Task: estimate the DFT-HSE06 result for InAlS3 (P61).
Answer: computed VBM–CBM gap 3.4 eV